Simulation summary

| formula | case | method | remark | initial-state part of the O 1s shift (relative to the substrate's own line) [eV] |
|---|---|---|---|---|
| hydroxylated hexagonal La2O3(0001) surface at a coverage of 10.0 OH nm⁻² | surface O atom (bonded to H and 2 La, and to Al of the adsorbate; donating an H bond to O; 0.1 Å above the adsorbate-free surface's top heavy atom) beside the adsorbed product of the step O-AlMe(OiPr)* + H2O → O-Al(OH)(OiPr)* + CH4 (earlier: AlMe2(OiPr) monomer binds at O-H and loses Me as CH4), coverage 0.83 per nm² | r2SCAN ΔSCF on r2SCAN+rVV10 geometries | its lab check passed, but had no case like this; one of several forms of this termination; the surface is metastable, as it has a lower form; the substrate's O line converged slowly; the product may have lower forms | 1.64 |
| α-cristobalite SiO2(101) with 4.9 single silanols per nm² | O atom (in C4H12NO3Si; bonded to O and Si) of the adsorbed product of the step O-SiH2(NHtBu)* + O3 → O-SiH(NHtBu)(OOOH)* (earlier: SiH2(NHtBu)2 binds at O-H and loses NHtBu as tBuNH2), coverage 0.61 per nm² | r2SCAN ΔSCF on r2SCAN+rVV10 geometries | its lab check passed, but had no case like this; the product may have lower forms | 1.25 |